1. InHg2AgTe3Se (Cm): r2SCAN meta-GGA maximum phonon frequency at Γ (simulation cell) 187.8 cm-1, formation energy referenced to the I-42m phases of AgHg2InSe4 and AgHg2InTe4 5.671 meV/atom
2. Mg2SrH6 (P4/mmm): HSE06 hybrid DFT computed bandgap 3.75 eV
3. MgHgS2 (C2/m): r2SCAN meta-GGA electron effective mass 0.46 m_e
4. ZrSi2O6 (P-31m): DFT-LDA elastic tensor component C13 172.3 GPa, elastic tensor component C33 397.0 GPa, elastic tensor component C44 165.8 GPa, Poisson's ratio from the Hill-averaged bulk and shear moduli 0.268, aggregate compressional wave velocity VP 9.843 km/s, vt (polycrystal) 5.541 km/s